AM05 predicts that a Cu_Co center (6-fold site) in Al5 Co2 (P63/mmc) (1 in 8) (remark: doubtful: it includes the strain energy of another functional's geometry) has a ΔE_sub of 1.5 eV.